Simulation summary

Task: estimate the the Bethe-Salpeter equation (on r2SCAN's bands) result for rhombohedral KZn(BH4)3 (R3, rhombohedral).
Answer: total oscillator strength of the lowest bright exciton 0.26 per nm³, E(S1) − E(T1) 363.7 meV, oscillator strength of the first bright exciton along its strongest polarization direction 0.4 per nm³, BSE-calculated electron–hole binding energy of the lowest-lying spin-singlet exciton 1.912 eV and E(first bright exciton) − E(S1) 0.000 meV

Q: What does the Bethe-Salpeter equation (on r2SCAN's bands) give for tetragonal CaCrO4 (I4_1/amd, tetragonal)?
A: The total oscillator strength of the lowest bright exciton is 0.27 per nm³, the E(S1) − E(T1) is 432.2 meV, the oscillator strength of the first bright exciton along its strongest polarization direction is 0.8 per nm³, the BSE-calculated electron–hole binding energy of the lowest-lying spin-singlet exciton is 2.035 eV, the E(first bright exciton) − E(S1) is 528 meV and the energy of the first non-dark singlet exciton relative to the lowest singlet is 528 meV.

Q: What does the Bethe-Salpeter equation (on r2SCAN's bands) give for trigonal CsRh(SeO4)2 (P-3, trigonal)?
A: The total oscillator strength of the lowest bright exciton is 0.99 per nm³, the E(S1) − E(T1) is 537.9 meV, the oscillator strength of the first bright exciton along its strongest polarization direction is 1.5 per nm³, the BSE-calculated electron–hole binding energy of the lowest-lying spin-singlet exciton is 2.059 eV and the E(first bright exciton) − E(S1) is 1588 meV.

Q: What does the Bethe-Salpeter equation (on r2SCAN's bands) give for alpha-Na2Si2O5?
A: The total oscillator strength of the lowest bright exciton is 0.31 per nm³, the E(S1) − E(T1) is 192.3 meV, the oscillator strength of the first bright exciton along its strongest polarization direction is 0.9 per nm³, the BSE-calculated electron–hole binding energy of the lowest-lying spin-singlet exciton is 1.236 eV, the E(first bright exciton) − E(S1) is 0.000 meV and the energy of the first non-dark singlet exciton relative to the lowest singlet is 0.000 meV.

Task: estimate the the Bethe-Salpeter equation (on r2SCAN's bands) result for monoclinic LiH3As2O7 (C2/m, monoclinic).
Answer: total oscillator strength of the lowest bright exciton 0.73 per nm³, E(S1) − E(T1) 311.9 meV, oscillator strength of the first bright exciton along its strongest polarization direction 2.2 per nm³, BSE-calculated electron–hole binding energy of the lowest-lying spin-singlet exciton 1.408 eV, E(first bright exciton) − E(S1) 257 meV and energy of the first non-dark singlet exciton relative to the lowest singlet 257 meV

Q: What does the Bethe-Salpeter equation (on r2SCAN's bands) give for BaHSCl (C2/m)?
A: The total oscillator strength of the lowest bright exciton is 0.19 per nm³, the E(S1) − E(T1) is 353.3 meV, the BSE-calculated electron–hole binding energy of the lowest-lying spin-singlet exciton is 1.520 eV and the E(first bright exciton) − E(S1) is 304 meV.

Q: What does the Bethe-Salpeter equation (on r2SCAN's bands) give for AlPS4 (P-42c)?
A: The total oscillator strength of the lowest bright exciton is 0.51 per nm³, the E(S1) − E(T1) is 323.4 meV, the oscillator strength of the first bright exciton along its strongest polarization direction is 1.5 per nm³, the BSE-calculated electron–hole binding energy of the lowest-lying spin-singlet exciton is 1.202 eV and the E(first bright exciton) − E(S1) is 629 meV.

Q: What does the Bethe-Salpeter equation (on r2SCAN's bands) give for monoclinic Cu2Nb8O21 (C2/m, monoclinic)?
A: The total oscillator strength of the lowest bright exciton is 0.28 per nm³, the E(S1) − E(T1) is 12.8 meV, the oscillator strength of the first bright exciton along its strongest polarization direction is 0.8 per nm³, the BSE-calculated electron–hole binding energy of the lowest-lying spin-singlet exciton is 0.280 eV, the E(first bright exciton) − E(S1) is 81 meV and the energy of the first non-dark singlet exciton relative to the lowest singlet is 81 meV.

Task: estimate the the Bethe-Salpeter equation (on r2SCAN's bands) result for orthorhombic CsBrF4 (Immm, orthorhombic).
Answer: total oscillator strength of the lowest bright exciton 0.21 per nm³, E(S1) − E(T1) 807.7 meV, oscillator strength of the first bright exciton along its strongest polarization direction 0.6 per nm³, BSE-calculated electron–hole binding energy of the lowest-lying spin-singlet exciton 3.411 eV and E(first bright exciton) − E(S1) 2205 meV

Q: What does the Bethe-Salpeter equation (on r2SCAN's bands) give for tetragonal CsLiZnS2 (I-4m2, tetragonal)?
A: The total oscillator strength of the lowest bright exciton is 1.61 per nm³, the E(S1) − E(T1) is 62.9 meV, the oscillator strength of the first bright exciton along its strongest polarization direction is 2.4 per nm³, the BSE-calculated electron–hole binding energy of the lowest-lying spin-singlet exciton is 0.281 eV, the E(first bright exciton) − E(S1) is 0.000 meV and the energy of the first non-dark singlet exciton relative to the lowest singlet is 0.000 meV.

Task: estimate the the Bethe-Salpeter equation (on r2SCAN's bands) result for K2LiAlH3F3 (R-3m).
Answer: total oscillator strength of the lowest bright exciton 1.44 per nm³, E(S1) − E(T1) 368.9 meV, oscillator strength of the first bright exciton along its strongest polarization direction 2.2 per nm³, BSE-calculated electron–hole binding energy of the lowest-lying spin-singlet exciton 1.134 eV and E(first bright exciton) − E(S1) 792 meV

Task: estimate the the Bethe-Salpeter equation (on r2SCAN's bands) result for cubic Rb2NaYI6 (Fm-3m, cubic).
Answer: total oscillator strength of the lowest bright exciton 3.36 per nm³, E(S1) − E(T1) 124.9 meV, BSE-calculated electron–hole binding energy of the lowest-lying spin-singlet exciton 1.105 eV and E(first bright exciton) − E(S1) 413 meV